paired Al_Hf and V_O at the 180° DW on (100) in o-HfO$_{2}$ (Pca2_1) (with the tetragonal pattern reversed and the polar layers in register, charge +1, defect at (0, 0, 0) and (0.25, -0.25, -0.25) of the non-polar parent's cell, 3-fold O site, one defect per 51 Å² of wall) was studied in r2SCAN+rVV10 (remark: the defect changes its form as the wall passes), where its minimum bond length at Al in the domain where the defect is lowest in energy equals 1.84 Å and its AIM charge of Al (Bader partitioning) in the domain of lowest energy equals 2.58 e.
paired Al_Hf and V_O at the 180° DW on (100) in o-Hf$_{0.5}$Zr$_{0.5}$O$_{2}$ (Pca2_1) (flipped tetragonal pattern, in-register polar layers, cation layers alternate along c, pair at (0, 0, 0) and (-0.25, -0.25, -0.25) of nonpolar parent cell, total charge +1, O site CN 3, DW area 51 Å²/pair) was studied in r2SCAN+rVV10 (remark: the defect changes its form as the wall passes), where its minimum bond length at Al in the domain where the defect is lowest in energy equals 1.81 Å and its AIM charge of Al (Bader partitioning) in the domain of lowest energy equals 2.58 e.